A P atom (in C4H10O3P; bonded to 3 O and C) of reacted BuPO3H2 (split into C4H10O3P (on Mo) and H (on O)) on Mo(110) surface with a 1/2 ML (2×1) oxygen overlayer in threefold sites (adsorbed at an areal density of 0.55/nm²) was studied in r²SCAN ΔSCF on r²SCAN+rVV10 geometries (remark: not checked against measurements; other products may be lower), where its core-level P 2p3/2 binding-energy shift (relative to P bonded to 3 O and C in gaseous BuPO3H2, after adding the adsorbate-free surface's work function) equals -0.59 eV, its initial-state part of the P 2p3/2 shift (relative to P bonded to 3 O and C in gaseous BuPO3H2, after adding the adsorbate-free surface's work function) equals 1.66 eV and its final-state (screening) part of the P 2p3/2 shift (relative to P bonded to 3 O and C in gaseous BuPO3H2, after adding the adsorbate-free surface's work function) equals -2.25 eV.
Within rev-vdW-DF2//r²SCAN+rVV10, the reaction O-H* + NbCl5 → O-NbCl4* + HCl (first ligand exchange) on hydroxylated m-HfO₂(1̄11) with 2.3 terminal and 2.3 bridging OH per nm² (slab area 1.31 nm² per cell) (remark: r2SCAN+rVV10 missed its lab check on barriers; a surface atom is also pulled from its site; other bonds change too; the path ends above the lowest product, and the step's own rise may be far lower; the saddle covers only part of the step) is found to have an overall barrier (largest rise from any state to a later one, desorption included) of 1.29 eV.
Calcium diffusion via vacancies in RhSi (No. 62) (substitutional on the Si site, paired with a Si vacancy, b < a < c setting) was studied in r²SCAN (remark: this method missed its lab check; an upper bound), where its activation energy of diffusion at a fixed vacancy concentration equals 0.71 eV.
Within rev-vdW-DF2, the reaction HfCpCl3* + SiI3* → HfCpCl2* + SiClI3* on Si-terminated HfSi(210) (axes b < c < a) (remark: this method missed its lab check; an adsorbate has partly split; the barrier may be too low, as DFT didn't follow the whole path) is found to have an activation barrier from the separately adsorbed reactants of 1.83 eV.
A Zn atom (bonded to 4 O; 2.37 Å from the defect) at interstitial H (charge -1; as a hydroxyl; nearest metals Zn at 2.4 Å, Zn at 2.5 Å, Ga at 2.9 Å, Ga at 3.2 Å and In at 3.3 Å) in amorphous multicomponent oxide with In, Ga and Zn cations in a mole ratio of 3:1:2 was studied in r²SCAN (remark: such values missed their lab check; a learned potential made the glass; it may ionize in a larger cell; metals trap two of the electrons, and in HSE06 such forms are almost never as stable as charge +1; includes a lasting rearrangement of the glass), where its quadrupole coupling C_Q of ⁶⁷Zn equals 37.3 MHz and its field-gradient asymmetry η equals 0.56.
Within DD-PBE0 on HSE06 geometries, a lithium-on-gallium substitution next to a zirconium-on-gallium substitution in beta-Ga₂O₃ (No. 12) (charge +1, spin 1, on the Ga site with 4 O at a mean 1.84 Å and the Ga site with 6 O at a mean 2.00 Å, about C1 symmetry, nucleus: Ga with 6 O at 1.93 to 2.06 Å, 2.01 Å from the atom with the most spin) is found to have a quadrupole coupling eQVzz/h of ⁶⁹Ga of 12.5 MHz and a net spin on the atom (in its Voronoi cell) of -0.007 electrons.
A nitrogen-on-oxygen substitution next to a missing yttrium atom in cubic Y₂O₃ (No. 206) (charge -1, spin 1/2, on the Y site with 6 O at a mean 2.28 Å, about C1 symmetry, nucleus: Y with 5 O at 2.25 to 2.30 Å and 1 N at 2.41 Å, 2.41 Å from the atom with the most spin) was studied in DD-PBE0 on HSE06 geometries (remark: this charge is never the stable one), where its net spin on the atom (in its Voronoi cell) equals 0.005 electrons.
Within r²SCAN, a Ga atom (bonded to 4 O; 3.98 Å from the defect) at interstitial H (charge -1; as H on metal; nearest metals Ga at 1.5 Å, Zn at 2.1 Å, Ga at 2.7 Å, Zn at 2.9 Å and Ga at 3.1 Å) in amorphous Ga-Zn oxide (Ga:Zn = 1:1) (remark: not checked against measurements; a learned potential made the glass; usually not the lowest form at this charge; without the cell's charged background, about 0.2 eV higher per unit of positive charge; with the core hole its sign may differ) is found to have an initial-state Ga 1s binding-energy shift (relative to its element's mean in the defect-free film) of 0.13 eV and an initial-state Ga 1s binding-energy shift (relative to the same atom without the defect) of -0.26 eV.